First-principles data

HSE12s run on Ti₂TaFe (P4/mmm) finished: density of states within about 0.4 eV of the Fermi energy = 0.597 states/eV per atom
optB88-vdW run on Hf₂Ni₉As (P4/mmm), Bi dopant on an As site (BiAs), sublattice concentration 1/4 finished: density of states within about 0.4 eV of the Fermi energy = 0.426 states/eV per atom
GGA-PBEsol run on IrCoPbO₆ (P312), neutral Co self-interstitial (Coᵢ), periodic cell with 27 atoms finished: density of states within about 0.4 eV of the Fermi energy = 0.566 states/eV per atom, spin polarization P close to the Fermi level = -4.97 %, total spin magnetic moment of the cell = 2.232 μB, largest local spin magnetic moment μ_spin = 0.232 μB
r²SCAN run on VPdTe₄, 2D sheet finished: density of states within about 0.4 eV of the Fermi energy = 0.442 states/eV per atom, spin polarization P close to the Fermi level = 17.75 %, largest local spin magnetic moment μ_spin = 1.489 μB
HISS run on TiWB2 (Amm2), neutral B vacancy (site 1 of 2), 28-atom cell finished: density of states within about 0.4 eV of the Fermi energy = 0.212 states/eV per atom
vdW-DF2 run on IrGaAl₄ (Fddd), Ru dopant on an Ir site (RuIr), sublattice concentration 1/4 finished: density of states within about 0.4 eV of the Fermi energy = 0.343 states/eV per atom
r²SCAN run on Zr₂Rh₁₂AlGa (I4/mmm) finished: density of states within about 0.4 eV of the Fermi energy = 0.799 states/eV per atom, E_mix (ref. ZrRh₆Ga and ZrRh₆Al, both P4/mmm) = -1.232 meV/atom
GGA-PBEsol run on Pt₅NiAl₉ (P3m1), neutral Ni-on-Al antisite defect (NiAl) (site 3 of 9), periodic cell with 45 atoms finished: density of states within about 0.4 eV of the Fermi energy = 0.269 states/eV per atom